Relaxed structures from a DFT study of interstitial O near the interface of SiO2 on Si(001) (model 2)

They can include metastable forms and reference structures, such as a clean host or a free molecule. Learned potentials proposed many of the starting structures, and made any amorphous part.

A periodic cell (H6O85Si167, charge -2), relaxed in r2SCAN:
258
Lattice="12.1738 0 0 0 12.1738 0 0.0833 -0.0539 29.9199" pbc="T T T"
H 12.096 8.161 0.042
Si 9.056 6.941 0.217
Si 7.02 10.744 0.545
O 7.847 7.941 0.649
Si 4.098 5.241 0.672
Si 0.928 0.408 0.82
O 8.57 5.564 0.914
H 3.511 1.239 1.088
Si 10.056 3.012 1.083
O 3.849 6.793 1.054
Si 11.151 7.748 1.096
O 2.039 11.419 1.134
Si 4.899 1.755 1.216
Si 0.015 4.096 1.223
Si 10.908 11.64 1.255
Si 7.313 8.84 1.945
O 2.98 9.101 1.865
Si 6.134 0.05 2.218
Si 8.727 4.588 2.231
Si 1.131 2.333 2.295
Si 4.728 3.754 2.37
Si 3.535 7.654 2.414
Si 9.912 1.154 2.468
Si 12.05 6.067 2.466
Si 10.987 9.655 2.46
Si 2.506 10.562 2.452
Si 6.733 4.275 3.528
Si 5.582 8.007 3.5
Si 7.922 0.664 3.628
Si 9.023 9.189 3.616
Si 4.339 11.501 3.617
Si 2.953 3.002 3.686
Si 1.794 6.681 3.708
Si 10.258 5.464 3.812
Si 0.631 10.222 3.828
Si 11.635 1.816 3.87
Si 6.115 6.13 4.881
Si 3.671 1.167 4.98
Si 7.298 2.483 4.978
Si 9.642 7.354 5.042
Si 4.929 9.715 5.011
Si 8.485 10.997 5.009
Si 2.388 4.842 5.052
Si 0.041 12.109 5.13
Si 10.956 3.664 5.153
Si 1.213 8.435 5.176
Si 4.284 5.492 6.309
Si 1.883 0.57 6.423
Si 5.481 1.84 6.351
Si 9.098 3.039 6.422
Si 7.849 6.708 6.39
Si 11.495 7.889 6.447
Si 3.096 9.103 6.407
Si 6.696 10.37 6.397
Si 10.326 11.543 6.405
Si 0.605 4.275 6.484
Si 6.09 0.021 7.739
Si 4.873 3.673 7.72
Si 9.728 1.203 7.757
Si 1.239 2.406 7.771
Si 8.494 4.882 7.758
Si 12.14 6.094 7.823
Si 3.672 7.278 7.754
Si 7.272 8.54 7.759
Si 10.929 9.735 7.782
Si 2.469 10.929 7.779
Si 7.913 0.592 9.112
Si 11.568 1.792 9.117
Si 3.06 3.05 9.116
Si 6.681 4.265 9.125
Si 1.829 6.726 9.13
Si 5.462 7.93 9.136
Si 9.094 9.133 9.124
Si 0.605 10.347 9.116
Si 4.284 11.585 9.121
Si 10.308 5.468 9.152
Si 3.657 1.22 10.491
Si 7.286 2.405 10.459
Si 10.929 3.613 10.472
Si 2.44 4.883 10.463
Si 6.092 6.111 10.481
Si 9.71 7.326 10.488
Si 1.211 8.552 10.509
Si 4.868 9.773 10.488
Si 8.513 10.962 10.495
Si 12.174 12.148 10.513
Si 9.105 2.975 11.825
Si 0.591 4.264 11.791
Si 4.268 5.496 11.825
Si 11.523 7.957 11.848
Si 1.84 0.577 11.866
Si 5.482 1.817 11.857
Si 7.908 6.734 11.867
Si 3.034 9.207 11.854
Si 6.688 10.383 11.854
Si 10.34 11.534 11.877
Si 1.235 2.448 13.133
Si 8.503 4.828 13.12
Si 12.095 6.089 13.118
Si 3.673 7.357 13.134
Si 9.689 1.16 13.234
Si 4.911 3.679 13.187
Si 7.339 8.608 13.229
Si 6.032 -0.013 13.262
Si 10.955 9.738 13.305
Si 2.417 10.966 13.334
Si 1.768 6.777 14.356
Si 11.585 1.825 14.465
Si 3.075 3.051 14.482
Si 10.28 5.424 14.492
Si 5.493 7.971 14.516
Si 7.846 0.545 14.638
Si 6.731 4.297 14.561
Si 9.139 9.164 14.707
Si 0.572 10.369 14.735
Si 4.255 11.553 14.727
Si 2.528 5.001 15.627
Si 10.995 3.614 15.844
Si 6.359 6.236 15.849
Si 7.378 2.477 15.907
Si 9.419 7.116 15.881
Si 12.125 0.145 16.002
Si 3.646 1.313 15.964
Si 1.129 8.399 15.951
Si 4.858 9.646 16.074
Si 8.473 10.977 16.161
O 7.881 6.685 16.468
Si 4.162 6.19 16.879
Si 0.678 4.507 16.992
Si 11.492 7.297 17.131
Si 5.522 2.006 17.235
Si 9.353 2.598 17.222
Si 3.197 8.349 17.196
Si 10.083 0.266 17.251
Si 1.769 0.899 17.332
Si 6.73 9.927 17.54
O 12.18 5.887 17.621
O 5.189 3.324 18.153
H 2.153 11.946 18.222
O 5.99 0.85 18.281
O 3.815 5.574 18.378
O 11.281 8.081 18.538
Si 1.43 2.938 18.567
O 9.156 3.339 18.711
O 3.017 8.503 18.844
Si 6.017 11.585 19.008
Si 4.18 4.17 19.077
O 9.843 10.149 19.226
Si 7.195 8.287 19.344
O 2.835 3.316 19.36
Si 10.463 11.636 19.399
O 6.239 6.948 19.489
O 8.776 7.826 19.472
Si 10.188 8.623 19.569
O 4.529 11.332 19.616
O 0.281 2.864 19.726
O 12.034 11.624 19.869
Si 8.875 3.19 20.298
O 7.058 11.67 20.261
O 4.938 4.692 20.409
Si 2.945 8.261 20.441
O 7.841 1.974 20.547
H 6.885 9.083 20.558
O 9.636 0.092 20.652
Si 5.366 6.247 20.693
O 2.318 12.129 20.787
O 1.43 7.883 20.892
Si 8.099 0.451 21.031
O 8.222 4.502 21
O 4.042 7.161 20.955
O 10.944 8.619 20.994
Si 3.649 11.203 20.956
O 10.247 2.859 21.093
Si 11.846 2.705 21.204
O 3.271 9.656 21.192
Si 0.743 12.055 21.165
Si 12.197 7.872 21.695
O 0.175 1.272 21.761
O 11.726 6.329 21.789
O 6.337 6.042 21.995
O 4.532 11.673 22.221
O 0.164 3.814 22.261
Si 7.341 4.805 22.34
O 0.657 10.939 22.306
H 7.923 0.305 22.48
O 6.591 3.43 22.788
Si 12.031 5.242 22.929
O 0.134 8.581 23.164
O 8.269 5.226 23.607
Si 12.228 10.154 23.561
O 4.974 1.547 23.725
O 1.168 5.753 23.703
Si 4.592 -0.018 23.754
O 10.715 10.695 23.79
O 10.84 5.243 24.007
Si 6.109 2.62 24.103
O 3.137 11.903 24.421
Si 9.446 4.76 24.621
O 5.705 11.37 24.606
O 9.545 3.143 24.719
O 7.325 1.821 24.834
O 8.201 10.613 24.751
O 6.322 8.851 24.939
O 0.971 10.445 24.872
O 3.24 5.209 25.021
O 5.619 6.316 24.962
Si 9.723 11.062 25.016
O 5.465 3.699 25.108
O 9.664 0.506 25.211
Si 1.654 5.387 25.185
Si 6.723 10.367 25.337
Si 8.833 1.884 25.437
Si 4.743 5.071 25.514
Si 2.388 10.954 25.488
O 0.981 3.96 25.604
Si 6.059 7.575 25.876
O 3.329 9.693 25.867
O 9.232 5.426 26.086
O 1.271 6.612 26.179
O 10.291 10.15 26.221
O 2.923 2.457 26.568
O 7.401 7.224 26.703
O 0.463 1.541 26.804
Si 1.382 2.9 26.774
O 4.869 7.891 26.924
O 2.146 11.73 26.88
O 8.778 2.204 27.013
O 6.67 10.521 26.963
O 4.729 5.15 27.127
H 3.627 2.636 27.201
Si 8.292 6.004 27.278
Si 3.743 8.985 27.276
O 12.02 8.495 27.482
Si 1.091 7.42 27.579
Si 11.117 9.86 27.571
Si 0.9 0.216 27.669
O 7.303 4.8 27.752
O 11.994 11.201 27.826
O 2.431 8.284 27.907
O 5.43 2.908 28.08
O 1.129 3.685 28.144
O 5.516 0.288 28.242
Si 5.771 4.499 28.165
O 4.423 10.047 28.302
Si 5.845 10.86 28.356
O 9.272 0.131 28.487
Si 8.881 1.703 28.535
O 9.155 6.58 28.521
O 0.919 6.269 28.716
O 9.998 9.774 28.759
Si 5.863 1.662 29.045
O 1.267 0.73 29.158
O 7.458 1.823 29.285
Si 1.305 4.779 29.305
O 9.891 2.633 29.381
O 5.491 5.125 29.615
Si 9.386 11.081 29.594
O 2.885 4.721 29.725

A periodic cell (H6O85Si167), relaxed in r2SCAN:
258
Lattice="12.1738 0 0 0 12.1738 0 0.0833 -0.0539 29.9199" pbc="T T T"
H 12.126 8.184 0.055
Si 9.067 6.954 0.192
Si 7.023 10.755 0.535
Si 4.111 5.252 0.668
O 7.852 7.938 0.652
Si 0.935 0.412 0.82
O 8.607 5.578 0.914
H 3.533 1.238 1.109
Si 10.065 3.011 1.089
O 3.859 6.802 1.056
Si 11.162 7.757 1.085
O 2.044 11.424 1.145
Si 4.917 1.769 1.218
Si 0.028 4.1 1.22
Si 10.907 11.647 1.252
Si 7.315 8.844 1.931
O 2.985 9.1 1.886
Si 6.147 0.057 2.211
Si 8.733 4.595 2.22
Si 1.134 2.336 2.301
Si 4.735 3.762 2.373
Si 3.539 7.65 2.415
Si 9.921 1.152 2.481
Si 12.052 6.07 2.462
Si 10.992 9.657 2.458
Si 2.512 10.564 2.456
Si 6.741 4.272 3.532
Si 5.589 7.997 3.502
Si 7.931 0.659 3.636
Si 9.031 9.186 3.615
Si 4.355 11.495 3.615
Si 2.957 3.002 3.683
Si 1.794 6.673 3.703
Si 10.27 5.455 3.817
Si 0.634 10.218 3.826
Si 11.647 1.809 3.877
Si 6.13 6.122 4.896
Si 3.678 1.159 4.977
Si 7.309 2.475 4.99
Si 9.636 7.345 5.041
Si 4.941 9.708 5.015
Si 8.493 10.988 5.017
Si 2.389 4.835 5.053
Si 0.049 12.1 5.13
Si 10.969 3.651 5.159
Si 1.22 8.425 5.168
Si 4.291 5.472 6.308
Si 1.897 0.552 6.419
Si 5.489 1.822 6.351
Si 9.111 3.025 6.429
Si 7.857 6.696 6.405
Si 11.499 7.876 6.431
Si 3.104 9.084 6.402
Si 6.707 10.348 6.406
Si 10.338 11.53 6.405
Si 0.615 4.263 6.488
Si 6.096 0 7.738
Si 4.883 3.651 7.717
Si 3.681 7.262 7.748
Si 9.74 1.181 7.766
Si 1.253 2.389 7.769
Si 8.501 4.865 7.767
Si 12.14 6.08 7.823
Si 7.282 8.518 7.774
Si 10.937 9.713 7.782
Si 2.484 10.906 7.776
Si 7.921 0.563 9.112
Si 11.591 1.766 9.119
Si 3.07 3.025 9.116
Si 6.689 4.24 9.127
Si 1.835 6.701 9.125
Si 5.466 7.903 9.139
Si 9.113 9.102 9.133
Si 0.621 10.311 9.115
Si 4.296 11.552 9.122
Si 10.318 5.447 9.163
Si 3.668 1.185 10.487
Si 7.297 2.376 10.457
Si 10.958 3.586 10.469
Si 2.446 4.86 10.461
Si 6.099 6.086 10.488
Si 9.728 7.3 10.506
Si 1.23 8.518 10.516
Si 4.872 9.739 10.502
Si 8.517 10.923 10.498
Si 12.188 12.111 10.505
Si 5.494 1.769 11.85
Si 9.13 2.936 11.806
Si 0.615 4.238 11.804
Si 4.272 5.467 11.828
Si 1.856 0.534 11.861
Si 7.909 6.715 11.869
Si 11.555 7.912 11.867
Si 3.05 9.164 11.882
Si 6.696 10.335 11.866
Si 10.353 11.487 11.869
Si 1.245 2.4 13.126
Si 8.532 4.801 13.078
Si 9.703 1.115 13.219
Si 4.91 3.625 13.159
Si 12.157 6.059 13.167
Si 3.691 7.316 13.169
Si 7.331 8.566 13.267
Si 10.961 9.702 13.309
Si 6.042 12.118 13.26
Si 2.43 10.929 13.354
Si 11.594 1.778 14.449
Si 1.827 6.74 14.448
Si 3.09 2.971 14.467
Si 6.764 4.23 14.486
Si 10.292 5.402 14.471
Si 7.862 0.499 14.621
Si 5.494 7.92 14.58
Si 9.14 9.136 14.721
Si 0.569 10.34 14.742
Si 4.277 11.507 14.743
Si 2.557 4.89 15.653
Si 10.977 3.575 15.791
Si 6.396 6.12 15.815
Si 7.393 2.443 15.865
Si 9.424 7.077 15.883
Si 12.132 0.119 16.005
Si 3.675 1.264 15.989
Si 1.105 8.391 16
Si 4.849 9.607 16.127
Si 8.482 10.95 16.173
O 7.899 6.588 16.442
Si 0.641 4.435 16.945
Si 4.35 5.655 17.015
Si 9.349 2.581 17.197
Si 11.489 7.253 17.158
Si 10.094 0.253 17.25
Si 1.778 0.855 17.336
Si 5.609 1.885 17.251
Si 3.079 8.542 17.387
Si 6.76 9.861 17.549
O 12.185 5.829 17.57
O 3.703 7.053 17.594
O 6.191 0.629 18.087
H 2.148 11.889 18.215
O 5.359 3.011 18.404
Si 1.428 2.925 18.517
O 11.332 7.983 18.595
O 9.124 3.335 18.663
Si 4.293 4.167 18.785
O 2.842 8.969 18.952
Si 6.064 11.503 19.031
O 2.864 3.454 19.1
O 9.941 10.132 19.142
Si 7.262 8.287 19.325
O 6.288 6.971 19.415
Si 10.504 11.63 19.4
O 8.834 7.825 19.48
Si 10.245 8.619 19.583
O 4.554 11.441 19.637
O 0.378 2.876 19.756
O 12.073 11.669 19.863
O 4.759 4.913 20.142
Si 8.863 3.181 20.26
O 7.093 11.626 20.282
O 7.871 1.933 20.515
Si 2.937 8.491 20.51
H 6.933 9.082 20.534
Si 5.332 6.353 20.593
O 9.66 0.039 20.658
O 2.329 0.055 20.806
O 4.077 7.366 20.821
Si 8.13 0.425 21.04
O 10.263 2.884 21.012
O 8.173 4.478 20.954
O 1.466 8.02 20.986
O 10.97 8.693 21.016
Si 3.689 11.35 21.001
Si 11.855 2.737 21.201
Si 0.754 12.104 21.183
O 3.334 9.813 21.343
Si 12.212 7.947 21.744
O 0.146 1.303 21.783
O 11.771 6.396 21.772
O 6.25 6.012 21.903
O 4.588 11.881 22.225
O 0.13 3.861 22.254
Si 7.283 4.804 22.285
O 0.667 10.97 22.306
H 7.957 0.31 22.49
O 6.53 3.437 22.756
Si 12.016 5.295 22.918
O 0.105 8.635 23.22
O 8.212 5.243 23.548
Si 12.219 10.218 23.578
O 1.145 5.779 23.719
Si 4.591 0.072 23.793
O 10.709 10.771 23.786
O 4.917 1.643 23.862
O 10.787 5.322 23.951
Si 6.103 2.685 24.129
O 3.131 11.916 24.409
Si 9.404 4.816 24.571
O 5.709 11.441 24.623
O 9.541 3.203 24.703
O 7.332 1.877 24.826
O 8.203 10.67 24.777
O 6.307 8.919 24.95
O 0.953 10.511 24.893
O 3.232 5.203 25.02
O 5.573 6.405 24.962
Si 9.726 11.122 25.023
O 5.541 3.806 25.135
O 9.67 0.565 25.221
Si 1.647 5.4 25.191
Si 6.72 10.429 25.348
Si 8.839 1.944 25.429
Si 4.739 5.137 25.52
Si 2.384 10.989 25.494
O 0.961 3.978 25.61
Si 6.041 7.644 25.886
O 3.311 9.719 25.881
O 9.19 5.487 26.035
O 1.285 6.623 26.196
O 10.311 10.204 26.219
O 2.911 2.464 26.555
O 7.384 7.278 26.708
O 0.449 1.558 26.822
Si 1.374 2.914 26.769
O 2.159 11.768 26.89
O 8.788 2.258 27.013
O 4.87 7.948 26.957
O 6.66 10.566 26.98
O 4.715 5.205 27.138
H 3.622 2.662 27.174
Si 8.276 6.047 27.25
Si 3.725 9.023 27.294
O 12.014 8.506 27.487
Si 1.092 7.438 27.585
Si 11.129 9.882 27.565
Si 0.907 0.236 27.676
O 7.299 4.841 27.741
O 2.421 8.312 27.93
O 12.014 11.211 27.858
O 5.428 2.944 28.076
O 1.142 3.698 28.147
Si 5.769 4.537 28.152
O 5.502 0.322 28.264
O 4.399 10.092 28.322
Si 5.822 10.893 28.358
O 9.276 0.162 28.484
Si 8.882 1.735 28.524
O 9.154 6.599 28.503
O 0.926 6.286 28.732
O 10 9.794 28.751
Si 5.866 1.702 29.038
O 1.276 0.75 29.171
O 7.461 1.847 29.282
Si 1.316 4.794 29.299
O 9.89 2.648 29.397
O 5.503 5.135 29.622
Si 9.388 11.103 29.573
O 2.889 4.722 29.747

A periodic cell (H6O85Si167, charge +1, net moment 1 μB), relaxed in r2SCAN:
258
Lattice="12.1738 0 0 0 12.1738 0 0.0833 -0.0539 29.9199" pbc="T T T"
H 12.139 8.175 0.062
Si 9.077 6.94 0.201
Si 7.024 10.737 0.526
Si 4.117 5.241 0.661
O 7.862 7.921 0.671
Si 0.936 0.399 0.81
O 8.616 5.563 0.918
H 3.525 1.224 1.123
Si 10.066 2.998 1.083
O 3.874 6.791 1.065
Si 11.17 7.747 1.086
Si 4.912 1.75 1.211
Si 0.03 4.089 1.208
O 2.041 11.412 1.151
Si 10.909 11.635 1.259
Si 7.317 8.839 1.93
O 2.982 9.091 1.899
Si 6.147 0.042 2.204
Si 8.738 4.583 2.224
Si 1.135 2.328 2.292
Si 4.74 3.749 2.364
Si 3.544 7.642 2.415
Si 9.919 1.141 2.48
Si 12.058 6.058 2.457
Si 10.992 9.644 2.463
Si 2.511 10.557 2.459
Si 6.739 4.27 3.527
Si 5.592 7.997 3.514
Si 7.925 0.657 3.631
Si 9.027 9.186 3.624
Si 4.355 11.495 3.616
Si 2.958 3.001 3.673
Si 1.791 6.666 3.707
Si 10.274 5.454 3.817
Si 0.627 10.219 3.835
Si 11.646 1.812 3.869
Si 6.131 6.122 4.894
Si 3.676 1.162 4.975
Si 7.306 2.476 4.985
Si 2.397 4.831 5.05
Si 9.638 7.345 5.038
Si 4.934 9.71 5.016
Si 8.486 10.992 5.017
Si 0.042 12.103 5.13
Si 10.974 3.654 5.156
Si 1.222 8.422 5.168
Si 5.484 1.837 6.347
Si 4.289 5.484 6.309
Si 1.891 0.57 6.416
Si 9.106 3.039 6.42
Si 7.851 6.709 6.406
Si 11.491 7.889 6.435
Si 3.095 9.098 6.411
Si 6.697 10.368 6.409
Si 10.328 11.544 6.407
Si 0.615 4.276 6.484
Si 6.087 0.02 7.74
Si 4.883 3.665 7.715
Si 9.732 1.2 7.76
Si 1.25 2.404 7.771
Si 8.501 4.879 7.759
Si 12.145 6.092 7.818
Si 3.68 7.272 7.751
Si 7.272 8.537 7.768
Si 10.928 9.728 7.782
Si 2.473 10.924 7.779
Si 7.913 0.599 9.11
Si 11.577 1.795 9.113
Si 3.065 3.054 9.113
Si 6.683 4.267 9.123
Si 1.825 6.729 9.125
Si 5.457 7.931 9.142
Si 9.093 9.136 9.13
Si 0.608 10.346 9.117
Si 4.284 11.59 9.123
Si 10.308 5.474 9.153
Si 3.663 1.222 10.493
Si 7.291 2.41 10.458
Si 10.941 3.613 10.463
Si 2.442 4.886 10.457
Si 6.101 6.111 10.482
Si 9.714 7.327 10.487
Si 1.215 8.547 10.508
Si 4.863 9.772 10.498
Si 8.514 10.963 10.495
Si 12.178 12.149 10.507
Si 9.109 2.981 11.819
Si 0.592 4.272 11.785
Si 4.264 5.507 11.82
Si 11.522 7.963 11.843
Si 1.844 0.589 11.863
Si 5.488 1.823 11.857
Si 7.905 6.741 11.867
Si 3.028 9.217 11.865
Si 6.687 10.39 11.854
Si 10.345 11.54 11.874
Si 1.235 2.457 13.131
Si 8.507 4.835 13.114
Si 12.101 6.093 13.116
Si 3.672 7.363 13.137
Si 9.697 1.166 13.232
Si 4.914 3.684 13.172
Si 7.34 8.61 13.229
Si 6.037 -0.005 13.259
Si 10.958 9.748 13.305
Si 2.416 10.976 13.344
Si 1.759 6.793 14.357
Si 11.591 1.831 14.467
Si 3.075 3.061 14.472
Si 10.284 5.427 14.489
Si 5.489 7.995 14.516
Si 7.852 0.555 14.633
Si 6.734 4.298 14.553
Si 9.132 9.187 14.704
Si 0.568 10.384 14.741
Si 4.261 11.568 14.725
Si 2.541 5.019 15.612
Si 11.019 3.623 15.839
Si 6.365 6.241 15.841
Si 7.391 2.487 15.906
Si 9.421 7.132 15.867
Si 12.127 0.158 16.01
Si 3.649 1.326 15.958
Si 1.124 8.41 15.957
Si 4.857 9.661 16.084
Si 8.472 10.988 16.17
O 7.884 6.693 16.436
Si 4.159 6.203 16.895
Si 0.702 4.512 17.001
Si 11.494 7.305 17.142
Si 5.529 2.019 17.238
Si 9.368 2.616 17.232
Si 3.19 8.369 17.215
Si 10.093 0.269 17.264
Si 1.776 0.903 17.334
O 12.186 5.89 17.602
Si 6.731 9.938 17.551
O 5.195 3.35 18.125
H 2.17 11.936 18.199
O 5.992 0.854 18.263
O 3.791 5.567 18.368
O 11.277 8.083 18.538
Si 1.443 2.936 18.585
O 9.162 3.36 18.701
O 3.026 8.511 18.849
Si 6.013 11.598 19.018
Si 4.189 4.174 19.081
O 9.84 10.15 19.212
O 2.857 3.301 19.354
Si 7.199 8.286 19.357
Si 10.462 11.63 19.421
O 6.231 6.959 19.483
O 8.778 7.825 19.456
Si 10.187 8.626 19.579
O 4.524 11.343 19.607
O 0.283 2.87 19.717
O 12.035 11.625 19.863
Si 8.878 3.202 20.298
O 7.06 11.68 20.256
O 4.951 4.703 20.398
O 7.846 1.979 20.514
Si 2.947 8.27 20.456
H 6.894 9.101 20.556
O 9.631 0.09 20.66
Si 5.372 6.256 20.706
O 2.316 12.129 20.769
O 1.428 7.901 20.883
Si 8.095 0.467 21.035
O 8.224 4.51 20.997
O 4.041 7.161 20.952
O 10.944 8.624 20.995
Si 3.651 11.215 20.96
O 10.251 2.857 21.077
Si 11.848 2.708 21.205
O 3.287 9.664 21.192
Si 0.746 12.053 21.167
O 0.176 1.273 21.75
Si 12.2 7.877 21.702
O 11.738 6.333 21.783
O 6.348 6.05 21.995
O 0.17 3.819 22.249
O 4.537 11.694 22.215
Si 7.351 4.811 22.347
O 0.662 10.938 22.304
H 7.91 0.337 22.482
O 6.597 3.437 22.787
Si 12.043 5.246 22.926
O 0.138 8.584 23.167
O 8.282 5.229 23.608
Si 12.234 10.157 23.565
O 4.979 1.556 23.73
O 1.184 5.747 23.697
Si 4.597 -0.008 23.754
O 10.723 10.7 23.794
O 10.855 5.245 24.004
Si 6.118 2.624 24.105
O 3.144 11.902 24.42
Si 9.462 4.763 24.62
O 5.713 11.375 24.601
O 9.559 3.148 24.73
O 7.336 1.823 24.829
O 8.212 10.618 24.756
O 6.329 8.856 24.938
O 0.978 10.445 24.876
O 3.249 5.199 25.033
O 5.63 6.318 24.961
Si 9.732 11.067 25.02
O 5.483 3.701 25.12
O 9.675 0.51 25.226
Si 1.662 5.378 25.181
Si 6.73 10.371 25.327
Si 8.841 1.887 25.436
Si 4.756 5.073 25.514
Si 2.398 10.95 25.485
O 0.988 3.951 25.604
Si 6.069 7.578 25.872
O 3.34 9.689 25.868
O 9.252 5.433 26.086
O 1.272 6.597 26.181
O 10.3 10.158 26.231
O 2.923 2.409 26.568
O 7.412 7.229 26.704
O 0.461 1.533 26.814
Si 1.391 2.885 26.762
O 4.884 7.889 26.929
O 2.153 11.718 26.885
O 8.771 2.205 27.02
O 6.671 10.527 26.962
O 4.744 5.151 27.132
H 3.644 2.662 27.154
Si 8.307 6.011 27.265
Si 3.748 8.973 27.271
O 12.026 8.485 27.494
Si 1.1 7.413 27.57
Si 11.133 9.854 27.569
Si 0.909 0.207 27.665
O 7.329 4.807 27.765
O 2.44 8.271 27.908
O 12.005 11.192 27.856
O 5.457 2.91 28.084
O 1.16 3.673 28.141
Si 5.795 4.503 28.157
O 5.505 0.281 28.26
O 4.423 10.034 28.312
Si 5.832 10.854 28.335
O 9.295 0.131 28.495
Si 8.882 1.698 28.531
O 9.17 6.589 28.517
O 0.927 6.266 28.724
O 10.014 9.762 28.769
Si 5.873 1.659 29.035
O 1.278 0.723 29.163
O 7.467 1.788 29.306
Si 1.322 4.777 29.285
O 9.882 2.629 29.398
O 5.511 5.117 29.619
Si 9.398 11.072 29.578
O 2.89 4.717 29.752
